Simulation summary

1. shorted capacitor of polar (Pca21) Hf0.5Zr0.5O2 (001) on Ti-ended TiN(111) and under Al(111), 8 cation planes thick, ordered alloy, rock-salt TiN and fcc Al strained to fit the film, abrupt single-domain model, polarization counted from cubic fluorite, polarized toward the top interface, planes counted from the interface that the polarization points away from: r2SCAN+rVV10 (remark: not checked against measurements; the top electrode is strained by up to 6.9%; an electrode reconstructed) DOS(EF) of cation plane 1 0.20 per eV per cation, DOS(EF) of cation plane 2 0.0087 per eV per cation, DOS(EF) of cation plane 3 0.00091 per eV per cation, DOS(EF) of cation plane 4 7.6e-05 per eV per cation, DOS(EF) of cation plane 5 7.1e-05 per eV per cation, DOS(EF) of cation plane 6 0.00069 per eV per cation
2. a shorted capacitor of polar (Pca21) Hf0.5Zr0.5O2 (001) between O-ended RuO2(100) electrodes, 8 cation planes thick, ordered alloy, rutile RuO2 strained to fit the film, abrupt single-domain model, polarization counted from cubic fluorite, with 1/2 H added for each outermost cation at its top interface, polarized away from the top interface, planes counted from the interface that the polarization points away from: r2SCAN+rVV10 (remark: not checked against measurements) DOS(EF) of cation plane 1 0.031 per eV per cation, DOS(EF) of cation plane 2 0.0016 per eV per cation, DOS(EF) of cation plane 3 0.00014 per eV per cation, DOS(EF) of cation plane 4 1.1e-05 per eV per cation, DOS(EF) of cation plane 5 1.3e-05 per eV per cation, DOS(EF) of cation plane 6 0.00016 per eV per cation